Formula & Symmetry & Functional & Bulk elastic modulus [GPa] \\
\hline
Pd5Te6 & C2/m & r2SCAN meta-GGA & 62 \\
Lu2Te5O13 & P-1 & r2SCAN+D4 & 48 \\
ScMo2O6 & P21/c & r2SCAN+rVV10 & 229 \\
Ag16Ta15WO48 & R-3 & r2SCAN meta-GGA & 193 \\
Pd3Te4 & R-3m & r2SCAN+rVV10 & 65 \\
CaBiVO5 & Pbca & r2SCAN meta-GGA & 76 \\
Ni2Cu3Ga8 & Cmmm & r2SCAN meta-GGA & 117 \\
kesterite Cu2HgSnSe4 & - & r2SCAN+rVV10 & 63 \\
Ag16Sn7TcSe16S8 & Pm & r2SCAN+rVV10 & 44 \\
BaSiSe3 & C2/m & r2SCAN+rVV10 & 32 \\
Ca3MgFe2(CO3)6 & P-1 & r2SCAN+U & 100 \\
PtGeSb & P2/m & r2SCAN meta-GGA & 115 \\
Sc6Rh5 & I4/mmm & r2SCAN meta-GGA & 129 \\
FeSn2 & I4/mcm & DFT (PBEsol) & 107 \\
ScIr2Al & Fm-3m & r2SCAN meta-GGA & 213 \\
SrCu2O4 & I4_1/a & r2SCAN+rVV10 & 128 \\
Hf2Ti2N3 & R-3m & r2SCAN meta-GGA & 230 \\
YSiTe3 & P2_1/m & r2SCAN+rVV10 & 28 \\
ErPtCu4 & R3m & r2SCAN meta-GGA & 139 \\
MgZn2Te3 & Cc & r2SCAN+rVV10 & 47 \\
Ta5Se2 & I4/mmm & r2SCAN+rVV10 & 90 \\
Tl2Mg2S5 & P-3m1 & r2SCAN+rVV10 & 41 \\
HfTa3N6 & Ia-3 & r2SCAN meta-GGA & 280 \\
CsNi2As2 & C2/m & r2SCAN+rVV10 & 46 \\